Relaxed structures from a DFT study of Te on Sb's site at the Sb core of the 30° Shockley partial in AlSb (F-43m)

They can include metastable forms and reference structures, such as a clean host or a free molecule. Learned potentials proposed many of the starting structures, and made any amorphous part.

The defect in the dipole's cell (Al288Sb287Te, charge -2, net moment 1 μB), relaxed in r2SCAN:
576
Lattice="23.3494 -21.4254 1.0394 22.1577 21.4254 -0.9375 0 0 17.4789" pbc="T T T"
Sb 13.631 10.263 -0.393
Al 16.169 11.137 -0.26
Al 31.306 11.174 -0.34
Sb 18.739 6.676 -0.21
Sb 26.323 6.67 -0.18
Al 21.266 7.557 -0.176
Al 28.836 7.565 -0.241
Sb 21.24 10.234 -0.19
Sb 28.805 10.238 -0.246
Al 23.765 11.122 -0.186
Sb 16.19 13.817 -0.231
Al 18.728 14.697 -0.154
Al 26.29 14.693 -0.184
Al 18.8 3.999 -0.139
Al 26.394 3.997 -0.12
Sb 23.769 13.797 -0.146
Sb 18.788 17.372 -0.06
Sb 26.321 17.364 -0.097
Al 24.012 0.428 0.033
Al 21.326 18.276 -0.03
Al 14.098 -3.132 0.247
Al 29.272 -3.126 0.254
Sb 31.917 -7.574 0.428
Al 11.654 -6.712 0.444
Sb 11.613 -4.057 0.388
Sb 34.465 -3.916 0.417
Al 34.447 -6.622 0.527
Sb 9.139 -7.595 0.628
Al 6.672 -3.131 0.777
Al 37.025 -3.069 0.912
Sb 6.79 -0.462 1.045
Al 4.343 0.487 1.023
Sb 44.873 -0.469 1.187
Al 42.384 0.444 1.242
Sb 4.662 3.144 1.348
Sb 37.192 -0.408 1.369
Al 7.251 4.002 1.502
Al 37.584 4.079 1.617
Sb 7.265 6.685 1.551
Sb 37.628 6.74 1.652
Al 9.817 7.547 1.719
Sb 35.076 3.258 1.808
Al 32.594 7.633 1.798
Sb 32.574 10.293 1.818
Al 12.355 11.171 1.769
Sb 12.471 3.099 1.863
Sb 14.931 6.689 1.878
Sb 30.103 6.682 1.935
Sb 17.443 10.248 1.939
Al 27.544 11.124 1.949
Al 14.99 4.008 1.968
Al 30.165 4.005 2.002
Sb 22.538 6.667 2.016
Al 17.463 7.569 1.964
Al 25.057 7.557 2.006
Sb 25.026 10.23 1.995
Al 19.975 11.13 1.994
Sb 19.989 13.807 2.032
Sb 27.536 13.793 1.986
Al 22.518 14.699 2.049
Sb 32.742 -0.458 2.118
Sb 20.086 3.109 2.065
Sb 27.661 3.103 2.068
Al 22.605 3.992 2.079
Sb 22.57 17.376 2.143
Al 25.099 18.289 2.111
Sb 10.29 -0.489 2.169
Sb 17.722 -0.452 2.224
Sb 25.309 -0.468 2.216
Al 12.743 0.449 2.226
Al 20.228 0.436 2.211
Al 27.817 0.43 2.18
Sb 20.406 -18.302 2.401
Al 22.931 -17.402 2.374
Al 22.997 -6.698 2.447
Sb 15.359 -4.023 2.436
Sb 22.934 -4.024 2.366
Al 17.861 -3.123 2.368
Al 25.455 -3.141 2.379
Sb 23.004 -14.725 2.451
Al 17.982 -13.807 2.504
Al 25.538 -13.843 2.468
Sb 25.559 -11.163 2.491
Sb 17.985 -11.137 2.522
Al 20.503 -10.254 2.482
Al 28.095 -10.284 2.549
Sb 20.477 -7.581 2.454
Sb 28.081 -7.602 2.507
Al 15.417 -6.691 2.511
Sb 30.567 -4.021 2.481
Al 33.092 -3.083 2.533
Al 12.934 -10.248 2.635
Sb 12.905 -7.581 2.63
Al 30.611 -6.7 2.587
Al 10.356 -3.135 2.562
Al 35.054 0.719 2.617
Sb 33.179 -11.18 2.705
Sb 35.721 -7.556 2.746
Al 7.891 -6.731 2.844
Sb 7.888 -4.075 2.918
Al 38.27 -6.702 2.984
Sb 38.325 -4.022 3.073
Al 40.888 -3.147 3.174
Sb 3.109 -0.452 3.21
Al 0.611 0.449 3.296
Al 8.075 0.429 3.295
Sb 41.143 -0.477 3.409
Al 38.65 0.396 3.509
Sb 8.489 3.078 3.704
Sb 38.807 3.097 3.75
Al 36.37 7.63 3.847
Sb 11.083 6.613 3.937
Al 11.08 3.903 3.979
Al 33.874 4.184 4.002
Sb 33.835 6.824 3.989
Al 13.617 7.548 4.038
Sb 13.62 10.246 3.979
Al 31.319 11.15 4.03
Al 28.841 7.57 4.125
Sb 28.808 10.24 4.122
Al 16.159 11.134 4.112
Sb 16.179 13.819 4.143
Sb 16.281 3.11 4.184
Sb 31.433 3.106 4.173
Al 18.805 3.997 4.236
Al 26.392 3.993 4.247
Sb 18.74 6.674 4.162
Sb 26.328 6.668 4.187
Al 21.266 7.557 4.196
Sb 21.241 10.233 4.18
Al 23.766 11.124 4.184
Sb 23.772 13.799 4.223
Al 18.721 14.697 4.22
Al 26.294 14.696 4.188
Al 31.524 0.408 4.327
Sb 23.882 3.1 4.273
Sb 18.777 17.375 4.321
Sb 26.333 17.371 4.272
Al 21.317 18.279 4.341
Sb 21.527 -0.46 4.395
Sb 29.027 -0.468 4.408
Al 16.446 0.438 4.399
Al 24.033 0.427 4.387
Al 21.654 -3.132 4.536
Sb 13.946 -0.467 4.456
Sb 24.183 -18.297 4.551
Al 19.153 -17.405 4.602
Al 26.729 -17.4 4.573
Al 21.745 -13.832 4.643
Sb 24.268 -7.595 4.641
Al 19.207 -6.691 4.634
Sb 19.143 -4.02 4.554
Sb 26.738 -4.038 4.587
Al 14.091 -3.136 4.62
Al 29.26 -3.132 4.631
Sb 19.224 -14.725 4.673
Sb 26.799 -14.72 4.662
Sb 21.762 -11.155 4.665
Al 24.289 -10.271 4.672
Al 16.723 -10.247 4.713
Sb 16.694 -7.58 4.686
Al 26.798 -6.715 4.678
Al 29.343 -13.839 4.759
Sb 29.371 -11.154 4.757
Sb 14.21 -11.136 4.795
Sb 31.921 -7.564 4.8
Al 11.641 -6.676 4.822
Sb 11.582 -3.997 4.787
Sb 34.482 -3.911 4.783
Al 31.911 -10.261 4.866
Al 34.454 -6.617 4.895
Sb 9.146 -7.613 5.005
Al 6.699 -3.154 5.158
Al 35.109 0.72 5.233
Al 37.063 -3.101 5.261
Sb 6.847 -0.486 5.45
Al 4.373 0.454 5.419
Sb 44.836 -0.464 5.565
Al 42.336 0.444 5.641
Sb 37.419 -0.474 5.717
Sb 4.636 3.125 5.72
Al 7.203 3.996 5.86
Sb 7.256 6.679 5.917
Al 37.61 4.084 5.95
Sb 37.635 6.745 6.008
Sb 35.119 3.237 6.131
Al 9.809 7.535 6.091
Al 12.35 11.167 6.139
Sb 12.421 3.052 6.222
Sb 14.913 6.662 6.248
Al 32.588 7.634 6.203
Sb 32.575 10.289 6.207
Al 14.955 3.976 6.334
Al 30.154 4.007 6.339
Sb 30.097 6.682 6.304
Al 17.448 7.554 6.331
Sb 17.435 10.235 6.305
Al 27.541 11.114 6.32
Sb 20.094 3.107 6.436
Sb 27.652 3.102 6.437
Al 22.611 3.991 6.45
Sb 22.539 6.666 6.386
Al 25.058 7.552 6.373
Sb 25.023 10.225 6.364
Al 19.969 11.119 6.362
Sb 19.986 13.796 6.398
Sb 27.53 13.781 6.358
Al 22.514 14.692 6.416
Sb 32.959 -0.396 6.473
Sb 22.567 17.367 6.505
Al 25.094 18.278 6.478
Sb 17.764 -0.459 6.574
Sb 25.278 -0.475 6.598
Al 12.66 0.403 6.639
Al 20.26 0.435 6.566
Al 27.774 0.428 6.576
Al 22.924 -17.401 6.746
Sb 22.929 -4.029 6.737
Al 17.872 -3.13 6.729
Sb 20.394 -18.301 6.775
Sb 23 -14.723 6.824
Al 25.533 -13.833 6.847
Sb 20.474 -7.582 6.823
Al 22.995 -6.702 6.818
Sb 15.373 -4.035 6.795
Sb 30.592 -3.997 6.848
Al 25.449 -3.146 6.751
Al 17.988 -13.804 6.869
Sb 25.559 -11.153 6.866
Sb 17.986 -11.135 6.891
Al 20.504 -10.254 6.852
Al 28.096 -10.272 6.933
Sb 28.09 -7.589 6.884
Al 15.427 -6.703 6.875
Al 33.122 -3.046 6.892
Al 12.942 -10.275 6.989
Sb 12.923 -7.618 6.966
Al 30.623 -6.682 6.959
Sb 33.175 -11.19 7.075
Sb 35.714 -7.559 7.118
Al 10.394 -3.242 7.083
Al 7.885 -6.753 7.218
Sb 7.888 -4.102 7.31
Al 38.261 -6.701 7.363
Sb 38.303 -4.018 7.468
Al 40.863 -3.136 7.551
Sb 10.434 -0.657 7.571
Sb 3.091 -0.464 7.575
Al 0.609 0.45 7.65
Al 8.057 0.431 7.671
Sb 41.048 -0.458 7.815
Al 38.546 0.477 7.96
Sb 8.479 3.076 8.049
Sb 38.789 3.152 8.134
Al 36.372 7.61 8.214
Al 33.871 4.057 8.346
Sb 11.079 6.598 8.307
Sb 33.86 6.727 8.35
Sb 13.616 10.238 8.347
Al 11.077 3.886 8.354
Al 13.61 7.539 8.407
Al 31.306 11.147 8.404
Sb 16.279 3.099 8.546
Sb 31.395 3.13 8.533
Sb 18.737 6.673 8.53
Al 28.835 7.555 8.499
Sb 21.237 10.23 8.55
Sb 28.802 10.225 8.494
Al 16.156 11.121 8.48
Sb 16.181 13.805 8.507
Al 31.604 0.467 8.616
Sb 23.884 3.098 8.645
Al 18.799 3.997 8.6
Al 26.394 3.992 8.619
Sb 26.321 6.664 8.559
Al 21.264 7.555 8.564
Al 23.762 11.119 8.553
Sb 23.764 13.793 8.593
Al 18.72 14.689 8.584
Al 26.286 14.688 8.557
Sb 26.321 17.359 8.64
Sb 29.097 -0.459 8.744
Sb 18.778 17.366 8.676
Al 21.314 18.272 8.702
Sb 14.058 -0.481 8.791
Sb 21.514 -0.463 8.775
Al 16.528 0.43 8.759
Al 24.017 0.424 8.768
Sb 24.177 -18.299 8.922
Al 26.721 -17.405 8.949
Sb 19.14 -4.023 8.926
Al 21.651 -3.135 8.907
Al 19.153 -17.396 8.98
Sb 19.221 -14.717 9.046
Sb 26.797 -14.727 9.033
Al 21.744 -13.83 9.017
Sb 21.762 -11.152 9.037
Al 24.29 -10.269 9.048
Sb 24.271 -7.591 9.014
Al 19.202 -6.695 9.005
Sb 26.745 -4.032 8.958
Al 14.117 -3.156 8.987
Al 29.27 -3.127 8.995
Al 29.346 -13.864 9.142
Sb 29.372 -11.174 9.133
Al 16.717 -10.258 9.083
Sb 16.69 -7.589 9.059
Al 26.802 -6.711 9.053
Sb 14.203 -11.152 9.166
Al 31.909 -10.271 9.237
Sb 31.916 -7.572 9.171
Al 11.693 -6.83 9.203
Sb 11.683 -4.207 9.184
Sb 34.465 -3.915 9.158
Al 34.447 -6.621 9.269
Sb 9.148 -7.629 9.377
Al 6.674 -3.138 9.518
Al 37.025 -3.068 9.651
Sb 6.77 -0.469 9.823
Al 4.307 0.446 9.8
Sb 44.851 -0.472 9.913
Al 42.369 0.446 9.976
Sb 37.193 -0.407 10.106
Sb 4.626 3.111 10.092
Al 7.212 3.932 10.252
Sb 7.262 6.629 10.3
Al 37.583 4.082 10.356
Sb 37.624 6.744 10.391
Sb 35.076 3.258 10.548
Al 9.807 7.516 10.465
Al 32.593 7.621 10.54
Al 12.347 11.158 10.508
Sb 12.439 3.032 10.59
Sb 14.915 6.661 10.614
Sb 32.577 10.278 10.564
Al 14.959 3.975 10.697
Al 30.164 4 10.743
Sb 30.102 6.675 10.676
Al 17.447 7.553 10.701
Al 25.056 7.552 10.744
Sb 17.431 10.234 10.677
Sb 25.022 10.223 10.733
Al 19.964 11.118 10.732
Al 27.54 11.112 10.687
Sb 27.531 13.779 10.723
Sb 10.353 -0.686 10.815
Sb 20.09 3.107 10.802
Sb 27.66 3.101 10.809
Al 22.607 3.991 10.817
Sb 22.538 6.665 10.755
Sb 19.975 13.795 10.77
Al 22.504 14.685 10.786
Al 25.066 18.261 10.837
Sb 32.742 -0.459 10.858
Al 27.814 0.428 10.92
Sb 22.542 17.36 10.876
Sb 17.769 -0.46 10.971
Sb 25.306 -0.469 10.958
Al 12.757 0.374 10.958
Al 20.26 0.436 10.952
Sb 20.402 -18.301 11.144
Al 22.929 -17.401 11.121
Sb 22.931 -4.024 11.107
Al 17.879 -3.132 11.108
Al 25.452 -3.14 11.119
Sb 23.003 -14.724 11.196
Al 17.98 -13.806 11.244
Al 25.539 -13.847 11.225
Sb 25.558 -11.166 11.24
Al 20.5 -10.253 11.222
Sb 20.474 -7.581 11.194
Al 22.994 -6.698 11.187
Sb 15.382 -4.038 11.175
Sb 30.565 -4.023 11.222
Sb 17.981 -11.136 11.264
Al 28.097 -10.297 11.311
Sb 28.081 -7.612 11.258
Al 15.431 -6.706 11.252
Al 30.609 -6.702 11.331
Al 10.425 -3.261 11.349
Al 33.09 -3.083 11.273
Sb 33.172 -11.204 11.445
Al 12.951 -10.305 11.381
Sb 12.943 -7.657 11.386
Al 35.054 0.718 11.356
Sb 35.716 -7.567 11.485
Al 7.888 -6.756 11.582
Sb 7.905 -4.103 11.643
Al 38.264 -6.709 11.722
Sb 38.32 -4.028 11.812
Al 40.882 -3.15 11.912
Sb 3.018 -0.483 11.939
Al 8.216 0.297 12.026
Al 0.548 0.45 12.035
Sb 41.138 -0.48 12.148
Al 38.646 0.397 12.248
Sb 8.515 2.968 12.435
Sb 38.804 3.098 12.491
Al 36.372 7.621 12.598
Al 11.095 3.857 12.731
Al 33.874 4.181 12.744
Sb 11.081 6.576 12.674
Sb 33.835 6.82 12.733
Sb 13.615 10.233 12.716
Al 13.61 7.532 12.775
Al 31.316 11.144 12.771
Sb 16.278 3.106 12.914
Sb 31.432 3.104 12.915
Sb 18.737 6.671 12.898
Sb 26.327 6.666 12.927
Al 21.264 7.553 12.933
Al 28.84 7.566 12.866
Sb 21.236 10.227 12.918
Sb 28.805 10.235 12.862
Al 16.153 11.125 12.851
Al 23.76 11.114 12.923
Sb 16.173 13.811 12.881
Al 26.28 14.672 12.923
Sb 23.881 3.1 13.013
Al 18.8 3.995 12.968
Al 26.391 3.992 12.987
Sb 23.759 13.786 12.96
Al 18.714 14.691 12.96
Sb 26.286 17.343 13.002
Sb 21.531 -0.459 13.149
Sb 29.025 -0.468 13.149
Al 16.479 0.436 13.127
Al 24.036 0.428 13.133
Al 31.523 0.408 13.068
Sb 18.768 17.368 13.06
Al 21.306 18.272 13.081
Sb 14 -0.474 13.185
Sb 24.179 -18.303 13.299
Al 19.149 -17.404 13.344
Al 26.738 -17.428 13.335
Sb 19.147 -4.02 13.303
Sb 26.735 -4.037 13.328
Al 21.656 -3.131 13.28
Sb 19.22 -14.724 13.414
Sb 26.803 -14.747 13.414
Al 21.741 -13.831 13.385
Sb 21.757 -11.153 13.407
Al 24.284 -10.27 13.415
Sb 16.696 -7.581 13.436
Sb 24.265 -7.593 13.383
Al 19.208 -6.691 13.379
Al 26.794 -6.713 13.42
Al 14.107 -3.145 13.351
Al 29.258 -3.131 13.371
Al 29.364 -13.912 13.532
Sb 29.379 -11.208 13.51
Al 16.723 -10.248 13.458
Sb 31.919 -7.578 13.538
Sb 11.64 -4.109 13.547
Sb 34.481 -3.917 13.522
Sb 14.215 -11.149 13.559
Al 31.908 -10.278 13.606
Al 11.668 -6.755 13.564
Al 34.451 -6.625 13.634
Sb 9.147 -7.622 13.747
Al 6.643 -3.22 13.842
Al 37.062 -3.105 14.001
Al 35.111 0.718 13.973
Te 6.741 -0.569 14.14
Al 4.29 0.402 14.115
Sb 44.813 -0.471 14.315
Al 42.319 0.442 14.386
Sb 37.421 -0.478 14.458
Sb 4.673 3.058 14.465
Al 7.289 3.812 14.667
Al 37.609 4.081 14.695
Sb 7.287 6.547 14.687
Sb 37.635 6.742 14.759
Al 9.812 7.51 14.828
Sb 35.118 3.234 14.873
Al 32.588 7.637 14.945
Al 12.346 11.158 14.875
Sb 12.448 3.039 14.975
Sb 14.921 6.668 14.983
Sb 30.097 6.684 15.046
Sb 17.437 10.237 15.044
Sb 32.574 10.293 14.951
Sb 10.172 -0.535 15.064
Al 14.962 3.982 15.066
Al 30.154 4.008 15.08
Sb 22.54 6.667 15.124
Al 17.453 7.557 15.068
Al 25.059 7.555 15.112
Sb 25.025 10.228 15.103
Al 19.97 11.119 15.101
Al 27.544 11.122 15.058
Sb 19.984 13.796 15.138
Sb 27.536 13.791 15.094
Sb 32.96 -0.398 15.212
Sb 20.09 3.11 15.173
Sb 27.652 3.103 15.178
Al 22.608 3.993 15.188
Al 22.512 14.688 15.156
Sb 22.559 17.363 15.245
Al 25.084 18.267 15.224
Sb 17.752 -0.454 15.329
Sb 25.279 -0.471 15.344
Al 12.627 0.357 15.325
Al 20.251 0.438 15.316
Al 27.775 0.43 15.318
Sb 20.39 -18.303 15.516
Al 22.92 -17.402 15.489
Sb 15.371 -4.025 15.545
Sb 22.928 -4.025 15.481
Al 17.87 -3.126 15.477
Al 25.448 -3.142 15.492
Sb 22.998 -14.724 15.564
Al 17.986 -13.803 15.612
Al 25.532 -13.839 15.586
Sb 25.559 -11.158 15.603
Sb 17.984 -11.134 15.636
Al 20.502 -10.252 15.594
Sb 20.474 -7.58 15.569
Sb 28.09 -7.595 15.618
Al 15.425 -6.693 15.622
Al 22.993 -6.699 15.559
Sb 30.592 -4 15.585
Al 33.122 -3.048 15.63
Al 28.098 -10.28 15.664
Sb 12.925 -7.615 15.743
Al 30.622 -6.686 15.695
Al 10.379 -3.091 15.693
Sb 33.172 -11.209 15.81
Al 12.942 -10.272 15.751
Sb 35.712 -7.566 15.857
Al 7.884 -6.71 15.943
Sb 7.891 -4.05 16.019
Al 38.259 -6.704 16.103
Sb 38.303 -4.021 16.209
Al 40.864 -3.139 16.295
Sb 3.084 -0.478 16.319
Al 0.603 0.447 16.386
Sb 41.048 -0.462 16.566
Al 38.547 0.472 16.704
Sb 8.628 3 16.928
Sb 38.789 3.146 16.875
Sb 11.116 6.653 17.048
Al 36.371 7.615 16.962
Al 11.14 3.962 17.102
Al 33.871 4.059 17.087
Sb 33.86 6.73 17.091
Al 13.641 7.572 17.145
Al 9.058 0.315 17.304
Sb 16.277 3.112 17.285
Sb 31.396 3.131 17.273
Al 31.607 0.467 17.354
Sb 23.882 3.101 17.385
Sb 13.972 -0.466 17.526
Sb 21.507 -0.46 17.523
Sb 29.101 -0.458 17.483
Al 16.461 0.44 17.488
Sb 24.186 -18.302 17.657
Al 19.151 -17.398 17.72
Al 26.739 -17.424 17.675
Al 19.201 -6.691 17.749
Sb 19.136 -4.018 17.673
Sb 26.746 -4.029 17.694
Al 21.648 -3.132 17.651
Sb 19.221 -14.719 17.785
Sb 26.803 -14.74 17.761
Al 21.743 -13.83 17.755
Sb 21.763 -11.152 17.775
Al 16.716 -10.251 17.827
Al 24.289 -10.267 17.782
Sb 16.687 -7.581 17.805
Sb 24.272 -7.59 17.75
Al 26.802 -6.707 17.784
Al 29.355 -13.877 17.856
Sb 29.375 -11.183 17.857
Sb 14.202 -11.144 17.924
Al 31.909 -10.273 17.968
